Simulation summary

1. RbClF [#139], constrained to the CsClF lattice: PBEsol+SOC calculated smallest valence-to-conduction band gap at the same k-point 2.909 eV
2. Al2SeS [R3m], on the lattice of Ga2SeS: DD-RSH-CAM calculated smallest valence-to-conduction band gap at the same k-point 3.335 eV